| crystal | symmetry | case | functional | result |
|---|---|---|---|---|
| orthorhombic AlNbO4 (aluminum niobate) | Pnc2, no. 30 | +2.4% axial strain along [100] at fixed cross-section | SevenNet-0 (machine-learned potential) | lowest Γ-point phonon frequency excluding acoustic modes (imaginary reported as negative) 103.8 cm-1 |
| Cd2Ge2P3Sb | C2 | - | r²SCAN | lowest Γ-point phonon frequency excluding acoustic modes (imaginary reported as negative) 54.08 cm-1 |
| tetragonal La2O2Se (lanthanum oxyselenide) | I4/mmm, no. 139 | (001) plane strained biaxially by +1% | r²SCAN | lowest Γ-point phonon frequency excluding acoustic modes (imaginary reported as negative) 66.11 cm-1; isotropic average of the lattice thermal conductivity tensor at 300 K 6.967 W/(m K); in-plane (⊥ c) lattice thermal conductivity at 300 K 8.685 W/(m K); lattice thermal conductivity in the c direction at 300 K 3.531 W/(m K); directionally averaged lattice thermal conductivity at 300 K without isotope scattering 7.087 W/(m K) |
| trigonal Ir4S3OCl4 | P3m1, no. 156 | - | r²SCAN+rVV10 | lowest Γ-point phonon frequency excluding acoustic modes (imaginary reported as negative) 101.7 cm-1 |
| orthorhombic TaP (tantalum phosphide) | Pnma, no. 62 | - | PET-OMAD-S (machine-learned potential) | lowest Γ-point phonon frequency excluding acoustic modes (imaginary reported as negative) 100.4 cm-1 |
| HfTi2N | Cmmm | - | HSE03 | lowest Γ-point phonon frequency excluding acoustic modes (imaginary reported as negative) 148.0 cm-1 |
| Co4NbV3 | I4/mmm | - | r²SCAN | lowest Γ-point phonon frequency excluding acoustic modes (imaginary reported as negative) 91.50 cm-1 |
| Ti2ZnN MAX phase | - | uniaxial strain ∥ [1-100]: -1.2% | PBEsol | lowest Γ-point phonon frequency excluding acoustic modes (imaginary reported as negative) 83.41 cm-1 |